First-principles data

At the RPBE//rev-vdW-DF2 level, the elementary step Mo(C2H5)Cl3* + H* → MoCl3* + C2H6* on Mo(110) (remark: a bond is so stretched that an adsorbate may be little more than its pieces; further bonds break past the saddle) shows an activation barrier from the separately adsorbed reactants of 0.98 eV.